According to DFT (r2SCAN), S₆Sn₂Ta (#12) (remark: doubtful: it includes the strain energy of another functional's geometry) has a formation energy of -0.71 eV/atom. At the DFT (r2SCAN) level, In3Al2BP6 (P3m1) (remark: doubtful: the gap is so narrow that the bands may be crossed or inverted) shows a calculated smallest direct gap of 0.098 eV. At the GLLB-SC level, AlNbO₆Sr₂ (#225) (+2.4% axial strain in the [111] direction) (remark: doubtful: the result may have an error that comes from the set-up or the analysis) shows a mean electron effective mass of 1.19 m_e. At the DFT-PBEsol level, Co₂RuTa (#139) ((001)-plane biaxial strain: -0.8%) shows a calculated band gap of 0.00 eV. At the SevenNet-l3i5 (machine-learned potential) level, ScTiNi4Al2 (P-6m2) shows a shear modulus (Hill average) of 46.88 GPa, a Young's modulus (Hill average) of 127.5 GPa, an elastic constant C11 of 221.8 GPa, an elastic constant C12 of 125.5 GPa, an elastic constant C13 of 109.8 GPa and an elastic constant C33 of 230.3 GPa. At the optB88-vdW level, GeMg₂O₄ (#122) ((001)-plane biaxial strain: +1.5%) shows a calculated band gap of 3.29 eV. In experiments on GeMg2O4 (spinel, Fd-3m), the optical gap is 5.1 eV (film, spectroscopic ellipsometry). According to DFT (r2SCAN), FeSbSe (P21/c) (-1.2% biaxial strain in the (001) plane) has a volume of 17.6 Å³/atom. At the hybrid DFT (HSE06) level, BeGe₂MgP₄ (#82) shows a mean electron effective mass of 0.44 m_e.